Simulation summary

DD-RSH-CAM predicts that Sn substituting for C (SnC) in 3C-SiC (space group F-43m) has an ε(3+/2+) − E_v of 0.34 eV, an E_c − ε(3+/2+) of 2.10 eV, an ε(2+/+) − E_v of 0.66 eV, an E_c − ε(2+/+) of 1.78 eV, an ε(+/0) − E_v of 1.11 eV and a donor ionization energy (+/0) of 1.34 eV.

DD-r²SCAN predicts that the vacancy–C complex (VN–CN) in β-Si₃N₄ (in its lowest form at each charge) (remark: not checked against measurements) has an acceptor ionization energy (0/−) of 4.06 eV, a pressure coefficient of the (0/-1) transition level relative to the valence band maximum of 1 meV/GPa and a d[E_C − ε(0/-1)]/dP of 13 meV/GPa.

r2SCAN meta-GGA predicts that an interstitial Be atom (Beᵢ) in diamond cubic Si (net spin 1 μB at charge +1 and 0 μB at charge 0, in a metastable form at charge 0) (remark: this method missed its lab check) has an ε(+/0) − E_v of 0.65 eV and a donor ionization energy (+/0) of 0.12 eV.

HSE06 hybrid DFT gives Cu_Pt in free-standing monolayer 1T-PtSe₂ (remark: such values missed their lab check) an acceptor ionization energy (0/−) of 0.97 eV, an E_c − ε(0/−) of 1.01 eV, a (0/-1) charge transition level relative to the vacuum level of -5.17 eV, an ε(−/2−) − E_v of 2.25 eV, an E_c − ε(−/2−) of -0.27 eV and a (-1/-2) charge transition level relative to the vacuum level of -3.88 eV.